DFT results

r2SCAN meta-GGA gives Pd4Ni5 in I4/mmm an interband ε2 (0.5 eV) of 88, an interband ε2 (0.75 eV) of 49, an interband ε2 (1 eV) of 38, an interband ε2 (1.25 eV) of 34, an interband ε2 (1.5 eV) of 28 and an interband ε2 (2 eV) of 18.

r2SCAN meta-GGA gives Cr5HfP3 in P21/m a calculated band gap with spin-orbit coupling of 0.00 eV.

HSE06 hybrid DFT gives YFeIrSi2 in I-4m2 a calculated band gap of 0.00 eV.

r2SCAN meta-GGA predicts that La6In2CO in Fm-3m has a volume of 27.6 Å³/atom.

r2SCAN meta-GGA predicts that InCsGe in P4/nmm has a mean Bader charge (Cs) of 0.66 e, a mean Bader charge (In) of 0.24 e and a mean Bader charge (Ge) of -0.90 e.

r2SCAN+rVV10 predicts that Ga2HgPo4 in I-4 has a distance to the next valence band of 0.00 eV.

r2SCAN + spin-orbit coupling gives TiTlCs2OF5 in I4mm a r2SCAN gap with the coupling of 3.80 eV.

r2SCAN+rVV10 gives YLiCsCl5 in C2/c a volume of 30.8 Å³/atom.

r2SCAN meta-GGA predicts that Sn5InMg6 in Immm has a field gradient Vzz (In) of -5.18 ×10²¹ V/m², a field gradient's asymmetry (In) of 0.03, a quadrupole coupling size (In) of 96.7 MHz and a highest NQR line (In) of 16.1 MHz.

r2SCAN meta-GGA predicts that Ga4CuRh3 in I4/mmm (remark: metallic, and in good metals electrons carry most of the heat) has a bulk over shear modulus of 2.79, a longitudinal sound speed of 5.10 km/s, a transverse sound speed of 2.51 km/s, a mean sound speed of 2.82 km/s, a Debye temperature of 352 K and a minimum lattice thermal conductivity of 0.99 W/(m K).

r2SCAN meta-GGA predicts that Pu2PoO6 in P-3m1 has a calculated band gap of 1.30 eV.

r2SCAN meta-GGA gives Ga3IrMg3Ge2 in P-62m a states at the Fermi level per eV per atom of its element (Ir 5d) of 0.30, a states at the Fermi level per eV per atom of its element (Ga 4s) of 0.081, a states at the Fermi level per eV per atom of its element (Ga 4p) of 0.36, a states at the Fermi level per eV per atom of its element (Ge 4s) of 0.025 and a states at the Fermi level per eV per atom of its element (Ge 4p) of 0.67.

r2SCAN meta-GGA gives LiAcBe2H8 in P-3 an energy above hull of 13 meV/atom, a cohesive energy of 3.00 eV/atom, a density of 3.44 g/cm³ and a formation energy with spin-orbit coupling of -0.382 eV/atom.

r2SCAN meta-GGA gives Al2Ir2MnHf2Mg in P-4m2 a volume of 16.1 Å³/atom.

r2SCAN meta-GGA gives Ga8Cu4La in I4/mmm a plasma frequency of 5.24 eV, a rms Fermi velocity of 7.58 ×10⁵ m/s, a resistivity times mean free path of 14.4 ×10⁻¹⁶ Ω m², a lowest plasma frequency of 5.14 eV, a highest plasma frequency of 5.44 eV and a resistivity times mean free path along best axis of 13.2 ×10⁻¹⁶ Ω m².

r2SCAN meta-GGA gives Sb-121 Mossbauer data on Ni9ScSb2 in P4/mmm an isomer shift against InSb (Sb) of 2.97 mm/s, a quadrupole coupling (Sb) of -0.62 mm/s, a field gradient Vzz (Sb) of 1.42 ×10²¹ V/m² and a field gradient's asymmetry (Sb) of 0.00.

r2SCAN+rVV10 gives UDyPb2S6 in R3 an electron effective mass of 5.90 m_e.

r2SCAN meta-GGA predicts that Au2Cu5Pt2 in C2/m has a mean Bader charge (Pt) of -0.45 e, a mean Bader charge (Cu) of 0.30 e and a mean Bader charge (Au) of -0.30 e.

r2SCAN meta-GGA gives AuRh2Mg5 in Pbam a states at the Fermi level of 0.46 per eV per atom.

r2SCAN meta-GGA predicts that PtYCaSi3 in Imm2 has a bulk modulus of 99 GPa.

r2SCAN meta-GGA predicts that CeC2O6 in I-42d has an electrons per atom (filled shells, Ce 5d) of 1.4, a band centre from the valence band top (filled shells, Ce 5d) of -4.57 eV, an electrons per atom (filled shells, Ce 4f) of 0.9, a band centre from the valence band top (filled shells, Ce 4f) of -1.41 eV, an electrons per atom (filled shells, C 2p) of 1.3 and a band centre from the valence band top (filled shells, C 2p) of -5.71 eV.

r2SCAN shifted to the HSE06 gap gives PdLi2K3F9 in P-3m1 an onset of direct absorption at 1 per μm of 3.78 eV, a calculated onset above band gap of 0.34 eV, an onset of direct absorption at 10 per μm of 4.15 eV, a direct absorption at 589 nm of 0.00 per μm and an efficiency of an ideal solar cell 0.5 μm thick by direct absorption of 0.4 %.

r2SCAN + spin-orbit coupling gives AgHIBr in R3m a r2SCAN gap with the coupling of 2.16 eV.

r2SCAN+rVV10 predicts that Y3HoCs4Se8 in R-3m has an electron effective mass of 0.48 m_e.